DFT results

| Formula | System | Functional | Remark | Hill-averaged bulk modulus [GPa] | G$_{VRH}$ [GPa] |
|---|---|---|---|---|---|
| Y- and Nb-codoped o-HfO$_{2}$ (Pca2₁), Y at 6.25% and Nb at 6.25% of the cation sublattice | relaxed lattice parameters and positions (zero stress), one Hf$_{28}$Y$_{2}$Nb$_{2}$O$_{64}$ SQS, no configurational averaging | LDA | not checked against measurements | 232 | 116 |
| Pca2₁ HfO$_{2}$ with 6.25% Sc on cation sites, compensated by vacancies on 1.56% of O sites | relaxed lattice parameters and positions (zero stress), one Hf$_{30}$Sc$_{2}$O$_{63}$ SQS, no configurational averaging | LDA | not checked against measurements | 234 | 113 |
| Hf$_{0.5}$Zr$_{0.5}$O$_{2}$ (polar orthorhombic, Pca2_1) co-doped with Y on 12.5% and Ce on 6.25% of cation sites, with charge-compensating vacancies on 3.12% of the O sublattice | relaxed lattice parameters and positions (zero stress), one Hf$_{13}$Zr$_{13}$Y$_{4}$Ce$_{2}$O$_{62}$ SQS, no configurational averaging | HSE06 | not checked against measurements; the polar phase is strongly distorted; a more distorted form of the stress-free polar phase is lower | 204 | 88 |
| Pca2_1 Hf$_{0.5}$Zr$_{0.5}$O$_{2}$:Nb with 12.5% Nb and 3.12% charge-compensating vacancies, both on the cation sublattice | relaxed lattice parameters and positions (zero stress), one Zr$_{14}$Hf$_{13}$Nb$_{4}$O$_{64}$ SQS, no configurational averaging | PBEsol | not checked against measurements | 179 | 97 |
| tetragonal (P42/nmc) HfO$_{2}$ co-doped with 3.12 at.% Si and 3.12 at.% Ti (cation basis) | relaxed lattice parameters and positions (zero stress), one Hf$_{30}$SiTiO$_{64}$ SQS, no configurational averaging | r2SCAN+rVV10 | not checked against measurements; the tetragonal cell is distorted, and is tetragonal only on average | 213 | 46 |
| monoclinic (P21/c) Hf0.5Zr0.5O2 with Al on 6.25% of the cation sites and W on 3.12% of the cation sites | stress-free, one quasi-random Zr15Hf14Al2WO64 cell | r2SCAN+rVV10 | not checked against measurements | 192 | 89 |
| polar orthorhombic (Pca21) Hf0.5Zr0.5O2 with Al on 6.25% of the cation sites, compensating vacancies on 1.56% of the O sites and uncompensated vacancies on 3.12% of the O sites | stress-free, one quasi-random Hf15Zr15Al2O61 cell | HSE06 | not checked against measurements; uncertain, as one strain is very soft | 191 | 89 |
| Pca2₁ HfO$_{2}$ with 3.12% Ba on cation sites, compensated by vacancies on 1.56% of O sites | relaxed lattice parameters and positions (zero stress), one Hf$_{31}$BaO$_{63}$ SQS, no configurational averaging | HSE06 | not checked against measurements | 203 | 109 |
| Pca2₁ ZrO$_{2}$ with 6.25% Ge on the cation sites | relaxed lattice parameters and positions (zero stress), one Zr$_{30}$Ge$_{2}$O$_{64}$ SQS, no configurational averaging | LDA | not checked against measurements | 211 | 98 |
| monoclinic (P21/c) HfO2 with Al on 6.25% of the cation sites, Sc on 6.25% of the cation sites and compensating vacancies on 3.12% of the O sites | stress-free, one quasi-random Hf28Al2Sc2O62 cell | r2SCAN+rVV10 | not checked against measurements | 195 | 96 |
| orthorhombic Pca2₁ HfO$_{2}$ | at zero stress | HSE06 | not checked against measurements | 222 | 120 |
| Sc- and Ta-codoped o-Hf$_{0.5}$Zr$_{0.5}$O$_{2}$ (Pca2₁), Sc at 6.25% and Ta at 6.25% of the cation sublattice | relaxed lattice parameters and positions (zero stress), one Hf$_{14}$Zr$_{14}$Sc$_{2}$Ta$_{2}$O$_{64}$ SQS, no configurational averaging | LDA | not checked against measurements | 229 | 114 |
| polar orthorhombic (Pca21) Hf0.5Zr0.5O2 with Cd on 3.12% of the cation sites and compensating vacancies on 1.56% of the O sites | stress-free, one quasi-random Zr16Hf15CdO63 cell | r2SCAN+rVV10 | not checked against measurements | 216 | 107 |
| Sn-doped polar orthorhombic (Pca2_1) Hf$_{0.5}$Zr$_{0.5}$O$_{2}$ with Sn on 6.25% of the cation sites and uncompensated vacancies on 3.12% of the O sites | relaxed lattice parameters and positions (zero stress), one Hf$_{15}$Zr$_{15}$Sn$_{2}$O$_{62}$ SQS, no configurational averaging | PBEsol | not checked against measurements | 186 | 96 |
| yttrium- and fluorine-doped tetragonal ZrO$_{2}$ (space group P42/nmc) with Y on 6.25% of the cation sites and F on 3.12% of the anion sites | relaxed lattice parameters and positions (zero stress), one Zr$_{30}$Y$_{2}$O$_{62}$F$_{2}$ SQS, no configurational averaging | r2SCAN+rVV10 | not checked against measurements | 182 | 71 |
| Ga,F-codoped polar orthorhombic ZrO$_{2}$ (Pca2₁) with Ga on 12.5% of cation sites and F on 6.25% of anion sites | relaxed lattice parameters and positions (zero stress), one Zr$_{28}$Ga$_{4}$O$_{60}$F$_{4}$ SQS, no configurational averaging | HSE06 | not checked against measurements; uncertain, as one strain is very soft | 139 | 55 |
| In- and Ta-codoped o-ZrO$_{2}$ (Pca2₁), In at 12.5% and Ta at 12.5% of the cation sublattice | relaxed lattice parameters and positions (zero stress), one Zr$_{24}$In$_{4}$Ta$_{4}$O$_{64}$ SQS, no configurational averaging | PBEsol | not checked against measurements | 188 | 96 |
| tetragonal (P42/nmc) ZrO$_{2}$ co-doped with 12.5 at.% Gd and 12.5 at.% Nb (cation basis) | relaxed lattice parameters and positions (zero stress), one Zr$_{24}$Gd$_{4}$Nb$_{4}$O$_{64}$ SQS, no configurational averaging | r2SCAN+rVV10 | not checked against measurements | 193 | 60 |
| Ge-doped polar orthorhombic (Pca2_1) ZrO$_{2}$ with Ge on 3.12% of the cation sites and uncompensated vacancies on 3.12% of the O sites | relaxed lattice parameters and positions (zero stress), one Zr$_{31}$GeO$_{62}$ SQS, no configurational averaging | r2SCAN+rVV10 | not checked against measurements | 194 | 99 |
| Pca2₁ ZrO$_{2}$ with 9.38% Ce on the cation sites | relaxed lattice parameters and positions (zero stress), one Zr$_{29}$Ce$_{3}$O$_{64}$ SQS, no configurational averaging | PBEsol | not checked against measurements | 206 | 96 |
| HfO$_{2}$:V,N (P21/c monoclinic) with 6.25% cation-site V and 3.12% anion-site N | relaxed lattice parameters and positions (zero stress), one Hf$_{30}$V$_{2}$O$_{62}$N$_{2}$ SQS, no configurational averaging | r2SCAN+rVV10 | not checked against measurements | 189 | 98 |
| Pca21-phase ZrO$_{2}$ in which Si fills adjacent cation planes normal to b in turn, on 6.25% of the cation sites | fully relaxed Zr$_{30}$Si$_{2}$O$_{64}$ supercell | r²SCAN | not checked against measurements | 183 | 82 |
| La- and Ta-codoped o-HfO$_{2}$ (Pca2₁), La at 6.25% and Ta at 6.25% of the cation sublattice | relaxed lattice parameters and positions (zero stress), one Hf$_{28}$La$_{2}$Ta$_{2}$O$_{64}$ SQS, no configurational averaging | LDA | not checked against measurements | 228 | 111 |
| tetragonal (P42/nmc) Hf0.5Zr0.5O2 with Al on 6.25% of the cation sites, Ga on 6.25% of the cation sites and compensating vacancies on 3.12% of the O sites | stress-free, one quasi-random Hf14Zr14Al2Ga2O62 cell | r2SCAN+rVV10 | not checked against measurements; the tetragonal cell is distorted, and is tetragonal only on average | 186 | 72 |
| tetragonal (P42/nmc) HfO$_{2}$ co-doped with 6.25 at.% Gd and 6.25 at.% Ta (cation basis) | relaxed lattice parameters and positions (zero stress), one Hf$_{28}$Gd$_{2}$Ta$_{2}$O$_{64}$ SQS, no configurational averaging | r2SCAN+rVV10 | not checked against measurements; the tetragonal cell is distorted, and is tetragonal only on average | 199 | 61 |
| Ta,N-codoped polar orthorhombic ZrO$_{2}$ (Pca2₁) with Ta on 6.25% of cation sites and N on 3.12% of anion sites | relaxed lattice parameters and positions (zero stress), one Zr$_{30}$Ta$_{2}$O$_{62}$N$_{2}$ SQS, no configurational averaging | r2SCAN+rVV10 | not checked against measurements | 212 | 110 |
| polar orthorhombic (Pca21) Hf0.5Zr0.5O2 with La on 6.25% of the cation sites, Ga on 6.25% of the cation sites and compensating vacancies on 3.12% of the O sites | stress-free, one quasi-random Hf14Zr14La2Ga2O62 cell | r²SCAN | not checked against measurements | 189 | 91 |
| Pca21 La:ZrO$_{2}$ (6.25% La on the cation sublattice, 1.56% compensating V_O on the O sublattice, dopants filling adjacent (001) cation planes in sequence) | fully relaxed Zr$_{30}$La$_{2}$O$_{63}$ supercell | LDA | not checked against measurements | 203 | 97 |
| Gd,F-codoped polar orthorhombic HfO$_{2}$ (Pca2₁) with Gd on 3.12% of cation sites and F on 1.56% of anion sites | relaxed lattice parameters and positions (zero stress), one Hf$_{31}$GdO$_{63}$F SQS, no configurational averaging | PBEsol | not checked against measurements | 217 | 110 |
| Al- and V-codoped o-ZrO$_{2}$ (Pca2₁), Al at 9.38% and V at 9.38% of the cation sublattice | relaxed lattice parameters and positions (zero stress), one Zr$_{26}$Al$_{3}$V$_{3}$O$_{64}$ SQS, no configurational averaging | r2SCAN+rVV10 | not checked against measurements; the polar phase is strongly distorted; uncertain, as one strain is very soft | 165 | 69 |
| V,N-codoped polar orthorhombic Hf$_{0.5}$Zr$_{0.5}$O$_{2}$ (Pca2₁) with V on 6.25% of cation sites and N on 3.12% of anion sites | relaxed lattice parameters and positions (zero stress), one Hf$_{15}$Zr$_{15}$V$_{2}$O$_{62}$N$_{2}$ SQS, no configurational averaging | LDA | not checked against measurements | 136 | 93 |
| Mg- and W-codoped o-Hf$_{0.5}$Zr$_{0.5}$O$_{2}$ (Pca2₁), Mg at 3.12% and W at 3.12% of the cation sublattice | relaxed lattice parameters and positions (zero stress), one Hf$_{15}$Zr$_{15}$MgWO$_{64}$ SQS, no configurational averaging | HSE06 | not checked against measurements | 193 | 107 |